Simulation summary

With PBE0@PBE, we obtain for the (11-20) surface of α-GeTe (R3m) (10.6 Å film) a conduction band minimum below the vacuum level of 3.82 eV. In experiments on GeTe (R3m), the electron affinity is 4.2 eV (2e+20 carriers per cm³, from Al-Al2O3-GeTe junction, tunnelling). With HSE06@PBE, we obtain for β-silicon nitride (0001) (4.4 Å film) a conduction band minimum below the vacuum level of 4.07 eV. When Si3N4 (amorphous) is measured, the electron affinity is 2 eV. With LDA, we obtain for an atomically thin sheet of ordered In₀.₅Ga₀.₅Se (R3m, #160) (2 layers) (remark: doubtful) a conduction band minimum below the vacuum level of 4.86 eV. Calculations on tantala (010) (Cmmm, #65) (6.6 Å film) with GGA-PBE yield a conduction band minimum below the vacuum level of 3.66 eV. In experiments on Ta2O5 (phase not stated), the electron affinity is 3.3 eV. Calculations on an atomically thin sheet of m-gallium telluride (1 layer) with PBE+D3 yield a conduction band minimum below the vacuum level of 3.50 eV. With GGA-PBE, we obtain for ordered AlP₀.₅As₀.₅ (112̄0) (R3m, #160) (7.9 Å film) a conduction band minimum below the vacuum level of 4.36 eV. Calculations on tetragonal thallium indium diselenide (101) (I4/mcm, #140) (10.4 Å film) with HSE06@PBE yield a conduction band minimum below the vacuum level of 3.29 eV. With GGA-PBEsol, we obtain for monoclinic yttria (100) (4.5 Å film) a conduction band minimum below the vacuum level of 1.93 eV. Measurements on Y2O3 (Ia-3) find an electron affinity of 1.84 eV. Calculations on an atomically thin sheet of NiSnBr₆ (R3, #146) (2 layers) with HSEsol yield a conduction band minimum below the vacuum level of 5.03 eV. With PBEsol+D3, we obtain for the (11-20) surface of GaAlO3 (R3c) (7.4 Å film) a conduction band minimum below the vacuum level of 4.97 eV. Calculations on Cs₂RbI₃ (110) (I4/mmm, #139) (11.3 Å film) with GGA-PBEsol yield a conduction band minimum below the vacuum level of 1.59 eV. With GGA-PBE, we obtain for ordered Ge₀.₅Si₀.₅O₂ (010) (Cmmm, #65) (9.2 Å film) a conduction band minimum below the vacuum level of 5.58 eV. Calculations on an atomically thin sheet of indium oxychloride (Pmmn, #59) (1 layer) with PBEsol+D3 yield a conduction band minimum below the vacuum level of 5.05 eV. With r²SCAN+D3(BJ), we obtain for an atomically thin sheet of tolbachite (copper(II) chloride) (3 layers) a conduction band minimum below the vacuum level of 6.42 eV. With GGA-PBEsol, we obtain for the (11-20) surface of Mg2PCl (P-6m2) (4.5 Å film) a conduction band minimum below the vacuum level of 3.36 eV. With GGA-PBEsol, we obtain for the (11-20) surface of MgZnSe2 (R3m) (6.1 Å film) a conduction band minimum below the vacuum level of 3.55 eV.